SnRh2As (P-6m2, no. 187) / r2SCAN meta-GGA / root-mean-square Fermi velocity 7.58 10⁵ m/s / plasma frequency along a 7.04 eV / plasma frequency along b 7.04 eV / plasma frequency along c 4.29 eV
FeMn3Ge2 (010) (Ibam, no. 72) / r²SCAN+rVV10 / surface energy 1.21 J/m²
pseudobrookite ferric titanate (011) / r²SCAN+U / ionization potential 6.32 eV
Mo2CuTmO8 (I-4, no. 82) / r2SCAN meta-GGA (remark: 4f levels left out) / calculated band gap 0.88 eV
Au2La3N (Cmcm, no. 63) / r²SCAN+rVV10, from the optical spectrum / plasma energy of the free electrons 2.64 eV
Bi3BaK2O9 (P-3m1, no. 164) / r²SCAN+rVV10 / net moment 0.00 μB per atom
Hf6CN2 (0001) (P-31m, no. 162) / r2SCAN meta-GGA / surface energy 2.10 J/m²
phosphorus sesquisulfide (Pnma, no. 62) / r²SCAN+D4 (remark: with a line 95% as strong at 405 cm⁻¹) / frequency of the strongest infrared line 424 cm⁻¹
scheelite-type lanthanum arsenate / r²SCAN+rVV10 / shear modulus 54 GPa / Young's modulus 143 GPa
Ti2Ce5O12 (C2/m, no. 12) / r2SCAN meta-GGA / energy of formation -3.67 eV per atom
Ta4Au2O11 (Cc, no. 9) / an optimally tuned hybrid (PBE-based) / tuned share of exact exchange at short range 38.2 % / spread of the Wannier function that it's tuned on 1.06 Å²
AgGa2AsSe2 (I-4m2) / r2SCAN meta-GGA / density 5.48 g/cm³ / energy above competing phases 23 meV/atom / cohesive energy 3.23 eV/atom